rhombohedral LaAlO₃ in R3̄c, no. 167, N-Si pair (NO–SiAl), charge 0, C1 symmetry by RPBE at r2SCAN's lattice → N–Si bond length at the defect 1.787 angstrom